Computed values

B19 TiPd [Pmma, No. 51] was studied in r2SCAN+rVV10, where its spin moment at the Ti site equals 0.69 Bohr magnetons. Within rev-vdW-DF2, A15 Ti3Ir [Pm-3n, No. 223] is found to have a spin moment at the Ti site of 0.00 Bohr magnetons.